Simulation summary

| compound | system | method | remark | thermodynamic threshold energy at 0 K [eV] |
|---|---|---|---|---|
| gas-phase dissociative electron attachment e⁻ + Et2S → CH3CHSCH2CH3⁻ + H | parent molecule: diethyl sulfide | PBE0-D3(BJ)//ωB97X-D3(BJ) | not checked against measurements | 3.37 |
| the gas-phase dissociative electron attachment e⁻ + SiFCl2Br → SiFClBr⁻ + Cl | - | r2SCAN-D4//ωB97X-D3(BJ) | not checked against measurements | 1.95 |
| Mn(CO)⁺ + CO + 2e⁻ channel in electron ionization of gas-phase Mn(CO)<sub>2</sub> | - | PBE0-D3(BJ)//ωB97X-D3(BJ) | not checked against measurements | 7.69 |
| dissociative attachment process e + BBrI → Br⁻ + BI in the gas phase | - | r2SCAN-D4//ωB97X-D3(BJ) | not checked against measurements | 0.04 |
| gas-phase dissociative ionization e⁻ + Ir(iPr-amd)(CO) → Ir(iPr-amd)⁺ + CO + 2 e⁻ | iPr-amd: N,N'-diisopropylacetamidinato | B2GP-PLYP-D3(BJ)//ωB97X-D3(BJ) | not checked against measurements | 9.25 |
| Br-loss channel forming CuCl⁻ in DEA to gaseous CuClBr | - | PBE0-D3(BJ)//ωB97X-D3(BJ) | not checked against measurements; the double hybrid and the other functionals disagree | 0.94 |
| gas-phase dissociative electron attachment e⁻ + Ge(OMe)2 → Ge(OMe) + OCH3⁻ | - | r2SCAN-D4//ωB97X-D3(BJ) | not checked against measurements | 2.39 |
| gas-phase dissociative electron attachment e⁻ + GeMe3(NH2) → GeMe2(NH2) + CH3⁻ | - | PBE0-D3(BJ)//ωB97X-D3(BJ) | not checked against measurements | 3.29 |
| gas-phase electron-impact dissociative ionization e + WO<sub>2</sub>I<sub>2</sub> → WOI<sub>2</sub>⁺ + O + 2e | - | B2GP-PLYP-D3(BJ)//ωB97X-D3(BJ) | not checked against measurements | 15.26 |
| gas-phase dissociative electron attachment e⁻ + GaMe2(OSiMe3) → GaMe2⁻ + OSiMe3 | - | ωB97M-V//ωB97X-D3(BJ) | not checked against measurements | 3.85 |
| the gas-phase dissociative electron attachment e⁻ + YH2(NH2) → YH2 + NH2⁻ | - | PBE0-D3(BJ)//ωB97X-D3(BJ) | not checked against measurements | 3.69 |
| ion-pair production in the gas phase (e + SnH<sub>2</sub>(AsH<sub>3</sub>) → SnH(AsH<sub>3</sub>)⁺ + H⁻ + e) | - | PBE0-D3(BJ)//ωB97X-D3(BJ) | not checked against measurements | 8.45 |
| dissociative attachment process e + CH<sub>2</sub>(SiH<sub>3</sub>)<sub>2</sub> → H⁻ + SiH<sub>3</sub>CHSiH<sub>3</sub> in the gas phase | parent molecule: 1,3-disilapropane | ωB97M-V//ωB97X-D3(BJ) | not checked against measurements | 3.44 |
| gas-phase dissociative electron attachment e⁻ + Zr(NEt2)2 → Zr(NEt2)⁻ + NEt2 | - | ωB97M-V//ωB97X-D3(BJ) | not checked against measurements; a ground state's spin is unsure; spin-contaminated | 3.34 |
| I⁻ formation from gas-phase BiI by electron attachment with loss of atomic Bi | - | r2SCAN-D4//ωB97X-D3(BJ) | not checked against measurements | -0.81 |
| ion-pair production in the gas phase (e + NbOF<sub>3</sub> → NbOF<sub>2</sub>⁺ + F⁻ + e) | - | CCSD(T)//ωB97X-D3(BJ) | not checked against measurements; some of this molecule's thresholds have a large triples correction | 11.69 |